[HSE12s] BaLa2O4 in Cmcm: minimum optical phonon frequency ω_min at the Γ point (imaginary modes negative) = 29.93 1/cm
[r2SCAN] orthorhombic W₂IrPt in No. 65: density of states within about 0.2 eV of the Fermi energy = 0.548 states/eV per atom, mean magnitude of the group velocity on the Fermi surface = 5.047 10⁵ m/s, shear modulus (VRH average) = 186.2 GPa, Young's modulus (Voigt–Reuss–Hill average) = 472.8 GPa, polycrystalline Poisson's ratio ν (Hill average) = 0.269, speed of sound (longitudinal, polycrystalline) = 5.335 km s⁻¹
[LDA] rhombohedral LaAgGa₂ in No. 166 (remark: doubtful: it includes the strain energy of another functional's geometry): formation energy from the elements = -0.47 eV atom⁻¹
[HSE06] ThNBr in P4/nmm (remark: doubtful: it relaxed to a cell whose proportions differ from the given one's by over 8%): calculated VBM–CBM gap = 3.90 eV
[PBEsol] Ti4CN3 in Amm2: magnetization M = 0.08 Bohr magnetons per atom
[r2SCAN] orthorhombic Ti₂ZnAl₃ in No. 65: cell length a = 3.861 Å, lattice parameter b = 12.04 Å, c-axis length = 3.993 Å, theoretical density = 4.330 g/cc, mean NN distance = 2.733 Å
[HSEsol] cubic ZrN, under biaxial strain of -1.5% in the (111) plane: calculated VBM–CBM gap = 0.00 eV; vs measured: unstrained ZrN (NaCl type, Fm-3m): band gap 0 eV (a metal, no gap)
[PBEsol] triclinic Au₄Sn₃GeAs₄ in No. 1: transverse sound velocity v_t of the polycrystalline aggregate = 1.730 km s⁻¹, Debye temperature from elastic constants = 201.2 K
[HISS] monoclinic La₄AsPBr₄ in No. 12: calculated VBM–CBM gap = 0.00 eV
[HSE06] rhombohedral Ga₃Al₂PAs₄ in No. 160, -2.4% axial strain along [112̄0] at fixed cross-section: mean NN distance = 2.406 Å, shortest Al–X distance (X in the first shell) = 2.421 Å, longest Al bond length in the first coordination shell = 2.450 Å
[HSE06] trigonal Hf₃ZrSe₈ in No. 164: calculated direct band gap = 1.877 eV
[r2SCAN] tetragonal Ti₃Mo₅ in No. 99: room-temperature resistivity = 38.7 μΩ-cm